DFT results

When the Si–H bond of the SiGe model cluster Si(GeH₃)₃–H oxidized by aqueous H₂O₂ in the presence of HF (3 extra explicit H2O, preassociated etchant at 1 mol/L, concerted oxidation) is calculated with PBE0-D3(BJ)/SMD//B3LYP-D4 (remark: this method missed its lab check), the Gibbs energy barrier at 25 °C (largest rise from the reactants or any minimum reached first) is 131.7 kJ/mol and the log10 of the Eyring rate per bond in s⁻¹ (25 °C, 1 mol/L of preassociated etchant) is -10.3.